Fe2NbSb in Fm-3m; r²SCAN+rVV10; V/N 14.5 Å³ per atom